DFT results

* Ba2NiP in #160: DFT (PBEsol) energy of formation -0.68 eV per atom
* CrRu5V6 in #71: HSE06 hybrid DFT energy of formation -0.31 eV per atom
* Bi4Ca4Cl3IO8 in #8: HSE06 hybrid DFT energy of formation -2.01 eV per atom
* Sc2InAlN4 in P4mm: HSE06 hybrid DFT energy of formation -1.19 eV per atom